Calculated properties

crystal  space group  system  method  remark  result
V_O + N near the interface of a-SiO$_2$ on a-InGaZnO$_4$  -  1.3 Å into the amorphous InGaZnO4 from interface 1  HSE06  one site in one model; a lower structure may be missing; includes a wider rearrangement of the stack; not checked against measurements  E$_b$(N) at constant q = +2 (vs. free N atom, E$_b$ > 0 means bound) 1.58 eV
an interstitial N2 molecule in amorphous InGaZnO4  -  at a site beside a void where it rests at charge 0 as an N2 molecule, with N bonded to Zn at 2.20 Å, and N bonded to In at 2.60 Å, Fermi level at the conduction band minimum, against N2 gas  HISS  a learned potential made the glass; not checked against measurements; without dispersion; one site in one model  defect formation energy, q = 0 1.65 eV
reaction Ir(CH2CHCH2)3(g) + AlH3(N(CH3)3)(g) → IrAl(s) + 11/2 C2H4(g) + HCN(g) + 2 H2(g)  -  -  ωB97M-V with measured sublimation enthalpies and rev-vdW-DF2's formation energy of the solid  this method missed its lab check  ΔH$_{rxn}$(298 K) 0.55 eV
intermediate in the aqueous cleavage of the Si-O bond of SiH2(OSiH3)-OSiH3 (a cluster model of hydrogen silsesquioxane) by F⁻  -  3 further explicit waters, etchant at 1 mol/L, associative path; at this point: adduct  ωB97M-V/SMD//B3LYP-D4  -  Wiberg index of the scissile Si–O bond to the leaving group 0.50; IAO charge on the central Si atom 1.37 e; IAO charge on the leaving O -1.02 e; Wiberg bond index of the newly formed Si–F bond 0.41
baddeleyite-type hafnium dioxide  -  H–F complex (H$_\text{i}$–F$_\text{O}$), charge +1, spin 1/2, on the O site with 3 Hf at a mean 2.08 Å, about C1 symmetry, nucleus: Hf with 7 O at 2.03 to 2.29 Å, 3.53 Å from the atom with the most spin  DD-PBE0 on HSE06 geometries  hardly checked against measurements for such a metal; this charge is never the stable one; the orbital term is left out, and may be large; the isotropic part lacks core polarization  isotropic hyperfine coupling constant of ¹⁷⁷Hf 14.5 MHz; ¹⁷⁷Hf anisotropic hyperfine parameter b (A∥ = a + 2b) -0.41 MHz
wurtzite-type GaN with gadolinium substituted on 25% of the cation sites  -  stress-free, one quasi-random Ga36Gd12N48 cell, single domain  HSE06  the same calculation in r2SCAN+rVV10 missed its lab check  d33 9.2 pm/V; d31 -4.2 pm/V; d15 -4.7 pm/V; d33,f (clamped film, along c) 5.50 pm/V
dipalladium silicide  P$\bar{6}$2m  exchange of a host Si atom with a neighboring Si vacancy, 3.5 Å jump with fractional vector 0, 0, 1, from the 1b Si site to an equivalent one  r2SCAN  not checked against measurements; the crystal distorts easily, so it may depend on the cell; may depend on the cell's size; another atom leaves its site on the way  migration barrier 2.36 eV
gaseous Hf(OH)4  -  name: tetrahydroxohafnium  binary-encounter-Bethe (BEB) theory on Hartree-Fock orbitals with an ωB97M-V threshold  not checked against measurements; Hartree-Fock's electronic state may differ from DFT's  peak total electron-impact ionisation cross-section 11.1 Å²; electron energy E$_{max}$ at peak ionization cross section 94 eV
otherwise H-covered Si(001)-2×1, with its top layer of Ge  -  band of the twist of BH2 bonded to two Ge (mixed with the wag of H bonded to B and Ge; one mode per cell) at the reacting site after the step B2H6(g) → BH3* + BH3(g) (at the two atoms of one dimer (bare Ge and bare Ge)), 2.4 nm² cell  PBEsol  the product may have lower forms  ν̃_harm 891 cm^-1
AlN (000$\bar{1}$) face covered with adsorbed hydrogen  -  reaction H(g) + H* → H2(g) (abstraction by a radical) at a surface N atom, H on three top atoms in four, 1.00 nm² cell  r2SCAN+rVV10  this method missed its lab check on barriers  ΔE‡ (from the adsorbed state) 0.29 eV; saddle-point energy relative to the separated reactants 0.22 eV; reverse barrier height with respect to the products in their adsorbed state 0.22 eV; overall kinetic barrier for reaction and desorption (largest cumulative climb between any state and a later one) 0.29 eV
a shorted capacitor of polar (Pca21) Hf0.5Zr0.5O2 (001) between Si-ended WSi2(001) electrodes  -  8 cation planes thick, ordered alloy, tetragonal WSi2 strained to fit the film, abrupt single-domain model, polarization counted from cubic fluorite  HSE06 band edges on the r2SCAN+rVV10 line-up  this method missed its lab check  electron Schottky barrier height with polarization pointing away from the interface 1.96 eV; electron barrier height for polarization directed toward the interface 2.56 eV; p-type Schottky barrier with polarisation pointing away from the interface 3.83 eV; hole barrier Φ$_h$ at the interface with positive bound polarization charge 3.23 eV
Pca2_1 ZrO$_2$(001) ferroelectric capacitor with NiAl(110) top and bottom electrodes in short circuit  -  8 cation planes thick, CsCl-type NiAl strained to fit the film, abrupt single-domain model, polarization counted from cubic fluorite, planes counted from the interface that the polarization points away from  r2SCAN+rVV10  not checked against measurements; the electrode is strained by up to 7.8%; an electrode reconstructed  LDOS at E$_F$ (cation plane 7) 0.0092 per eV per cation; LDOS at E$_F$ (cation plane 8) 0.17 per eV per cation
gaseous Mg(allyl)⁺  -  singlet, cation of: (allyl)magnesium  ωB97X-D3(BJ)  -  length of the shortest bond between central Mg and ligand C 2.054 angstrom; longest center-to-ligand Mg–C distance 2.260 angstrom
a-In-Zn-O (cation ratio In:Zn = 2:1)  -  metal with the most spin at interstitial H (charge 0; with a neutral H atom or a hole on O)  HSE06 on r2SCAN geometries  a learned potential made the glass; the isotropic part lacks core polarization; such forms are almost never the stable ones; most sites ionize in HSE06  isotropic ⁶⁷Zn hyperfine coupling (mean over 4 sites where that is Zn) -50.0 MHz; isotropic ⁶⁷Zn hyperfine coupling (lowest of 4 sites where that is Zn) -82.0 MHz; isotropic ⁶⁷Zn hyperfine coupling (highest of 4 sites where that is Zn) -24.0 MHz; scatter (1σ) of the isotropic ⁶⁷Zn hyperfine coupling (over 4 sites where that is Zn) 27 MHz
gas-phase dissociation GeMe3(OPh) → GeMe3 + OPh  -  -  ωB97M-V//ωB97X-D3(BJ)  not checked against measurements  bond strength (BDE, 0 K) 3.36 eV
a-SiO$_2$ with 4.1 OH/nm²  -  reaction O-H* + (O)2SiHCl* → (O)3SiH* + HCl (later ligand exchange; following O-H* + SiHCl3 → O-SiHCl2* + HCl and then O-H* + O-SiHCl2* → (O)2SiHCl* + HCl; the grafted Si is bonded to two O of the surface), 1.45 nm² cell  HSE06-D3(BJ)//r2SCAN+rVV10  r2SCAN+rVV10 missed its lab check on barriers; may be largely strain; one patch of a glass that a learned potential made  energy barrier 2.24 eV; reverse barrier height with respect to the products in their adsorbed state 0.45 eV